{"formula": "Ba5Co2N4", "sg": "P4/ncc", "case": "temperature: 300", "xc": "Boltzmann equation in PET-OMat, on a structure that the potential relaxed and DFT didn't", "mean width of the phonons, as a share of their frequency, at 300 K by the Boltzmann equation in a learned potential [%]": 6.19, "share of the lattice thermal conductivity that is tunnelling between modes at 300 K by the Boltzmann equation in a learned potential [%]": 28.91, "share of the heat-carrying phonons' scattering that is by four-phonon collisions at 300 K by the Boltzmann equation in a learned potential [%]": 9.0, "free path beyond which half of the heat is carried at 300 K by the Boltzmann equation in a learned potential [nm]": 15.3}
{"formula": "Sn3As3P", "sg": "I-43m", "case": "temperature: 300", "xc": "Boltzmann equation in PET-MAD, on a structure that the potential relaxed and DFT didn't", "mean width of the phonons, as a share of their frequency, at 300 K by the Boltzmann equation in a learned potential [%]": 0.55, "share of the heat-carrying phonons' scattering that is by four-phonon collisions at 300 K by the Boltzmann equation in a learned potential [%]": 11.8, "free path beyond which half of the heat is carried at 300 K by the Boltzmann equation in a learned potential [nm]": 168.3}
{"formula": "LiIrSe2", "sg": "R-3m", "case": "temperature: 300", "xc": "Boltzmann equation in PET-MAD, on a structure that the potential relaxed and DFT didn't", "mean width of the phonons, as a share of their frequency, at 300 K by the Boltzmann equation in a learned potential [%]": 17.41}
{"formula": "CdInTeI", "sg": "R3m", "case": "temperature: 300", "xc": "Boltzmann equation in PET-OMat, on a structure that the potential relaxed and DFT didn't", "mean width of the phonons, as a share of their frequency, at 300 K by the Boltzmann equation in a learned potential [%]": 9.00}
{"formula": "KGa5Te8", "sg": "I-4m2", "case": "temperature: 300", "xc": "Boltzmann equation in PET-MAD, on a structure that the potential relaxed and DFT didn't", "mean width of the phonons, as a share of their frequency, at 300 K by the Boltzmann equation in a learned potential [%]": 11.35}
{"formula": "MgCd2Sb2", "sg": "P4_2/nmc", "case": "temperature: 300", "xc": "Boltzmann equation in PET-MAD, on a structure that the potential relaxed and DFT didn't", "mean width of the phonons, as a share of their frequency, at 300 K by the Boltzmann equation in a learned potential [%]": 11.54}
{"formula": "FeAl2(PO4)3", "sg": "P-1", "case": "temperature: 300", "xc": "Boltzmann equation in PET-OMat, on a structure that the potential relaxed and DFT didn't", "mean width of the phonons, as a share of their frequency, at 300 K by the Boltzmann equation in a learned potential [%]": 1.47, "share of the lattice thermal conductivity that is tunnelling between modes at 300 K by the Boltzmann equation in a learned potential [%]": 9.69, "share of the heat-carrying phonons' scattering that is by four-phonon collisions at 300 K by the Boltzmann equation in a learned potential [%]": 7.3, "free path beyond which half of the heat is carried at 300 K by the Boltzmann equation in a learned potential [nm]": 37.6}
{"formula": "Rb2CuVO4", "sg": "C2/m", "case": "temperature: 300", "xc": "Boltzmann equation in PET-MAD, on a structure that the potential relaxed and DFT didn't", "mean width of the phonons, as a share of their frequency, at 300 K by the Boltzmann equation in a learned potential [%]": 18.90}
{"formula": "Tl3SbS3", "sg": "R3m", "case": "temperature: 300", "xc": "Boltzmann equation in PET-MAD, on a structure that the potential relaxed and DFT didn't", "mean width of the phonons, as a share of their frequency, at 300 K by the Boltzmann equation in a learned potential [%]": 10.65}
{"formula": "RbBaI3", "sg": "R3c", "case": "temperature: 300", "xc": "Boltzmann equation in PET-MAD, on a structure that the potential relaxed and DFT didn't", "mean width of the phonons, as a share of their frequency, at 300 K by the Boltzmann equation in a learned potential [%]": 15.80}
{"formula": "Cs2MgSnTe4", "sg": "C2/c", "case": "temperature: 300", "xc": "Boltzmann equation in PET-MAD, on a structure that the potential relaxed and DFT didn't", "mean width of the phonons, as a share of their frequency, at 300 K by the Boltzmann equation in a learned potential [%]": 9.01}
{"formula": "KFe2SbO6", "sg": "R-3", "case": "temperature: 300", "xc": "Boltzmann equation in PET-OMat, on a structure that the potential relaxed and DFT didn't", "mean width of the phonons, as a share of their frequency, at 300 K by the Boltzmann equation in a learned potential [%]": 2.29, "share of the lattice thermal conductivity that is tunnelling between modes at 300 K by the Boltzmann equation in a learned potential [%]": 6.98, "share of the heat-carrying phonons' scattering that is by four-phonon collisions at 300 K by the Boltzmann equation in a learned potential [%]": 8.2, "free path beyond which half of the heat is carried at 300 K by the Boltzmann equation in a learned potential [nm]": 12.4}